Simulation summary

| crystal | space group | case | method | frequency of the lowest Γ-point optical mode (negative values denote imaginary frequencies) [1/cm] |
|---|---|---|---|---|
| alpha-Sn | Fd-3m | -1.6% uniaxial strain along [001] | GGA-PBE | 173.6 |
| YGa2AlN4 | I-4m2 | - | PET-OMAD-S (machine-learned potential) | -240.8 |
| HfSnSiGeO8 | I-4m2 | - | SevenNet-0 (machine-learned potential) | 122.3 |
| GeBiSbTe4 | I-4m2 | - | PET-MAD-S 1.6 (machine-learned potential) | -107.7 |
| InAlO3 | R3c | on the lattice of GaAlO3 | MACE-MPA-0 (machine-learned potential) | 151.0 |
| CuPt-ordered GaP0.5As0.5 | - | - | GGA-PBEsol | 68.46 |
| TiSi (titanium monosilicide) | Cmmm | +3% biaxial strain in the (001) plane | GGA-PBE | 118.2 |
| Na2PbO2 (sodium plumbite) | P212121 | - | GGA-PBEsol | 38.06 |
| ordered InAs0.75P0.25 | P-43m | - | PET-OMat-S (machine-learned potential) | 54.42 |
| MoPb2 | P6222 | - | optB88-vdW | 42.65 |
| W2MoSi6 | C222 | -0.75% biaxial strain in the (001) plane | MACE-MPA-0 (machine-learned potential) | 130.1 |
| MgSiO3 | R3c | -2.4% uniaxial strain along [1-100] | GGA-PBEsol | 274.9 |